First-principles data

Hf2IrRhCo2Ga2 [P-4m2] by BEEF-vdW -> density of states within about 0.2 eV of the Fermi level 0.351 states/eV per atom, spin polarisation near the Fermi level 71.83 %, largest spin moment on one atom 0.989 μB
Sr2IrPt3In4 [P-4m2], at 6 GPa by mBEEF (remark: doubtful) -> density of states within about 0.2 eV of the Fermi level 0.467 states/eV per atom
Co2NiAl5 [I4mm], -1.2% uniaxial strain along [100] by PBEsol -> density of states within about 0.2 eV of the Fermi level 0.552 states/eV per atom, energy relative to the unstrained cell 0.630 meV/atom, uniaxial stress, positive in tension -1.070 GPa
Ti4GeC2P [P-6m2], -0.5% uniaxial strain along [11-20] by r2SCAN -> density of states within about 0.2 eV of the Fermi level 0.378 states/eV per atom, energy relative to the unstrained cell 0.287 meV/atom, uniaxial stress, positive in tension -1.396 GPa
cubic Mn3Ga [Fm-3m], +3% biaxial strain in the (111) plane by PBEsol -> density of states within about 0.2 eV of the Fermi level 1.035 states/eV per atom, mean Fermi velocity 1.533 10⁵ m/s, largest spin moment on one atom 2.834 μB, magnetocrystalline anisotropy (positive for an easy axis) -0.014 meV/atom, magnetocrystalline anisotropy per volume (positive for an easy axis) -0.180 MJ/m³, orbital moment of the most magnetic element 0.023 μB [experiment: unstrained Mn3Ga (D0_22, I4/mmm): ordered moment 3.29 μB (for Mn, 2b site, total magnitude, tilted 21 deg from c-axis, neutron diffraction), magnetic anisotropy constant 1 MJ/m³ (298 K)]
CsNaMgPb [Ama2], +1.5% uniaxial strain along [001] by HSE06 (remark: doubtful: the average over energy may be far from the value at the Fermi level itself, and can even change the other way) -> density of states within about 0.2 eV of the Fermi level 0.208 states/eV per atom
Sr3Ni [P6322] by r2SCAN (remark: doubtful: the average over energy may be far from the value at the Fermi level itself, and can even change the other way) -> density of states within about 0.2 eV of the Fermi level 0.554 states/eV per atom
IrCuZnGa [I-4m2] by v2-sregTM -> density of states within about 0.2 eV of the Fermi level 0.308 states/eV per atom, mean Fermi velocity 7.272 10⁵ m/s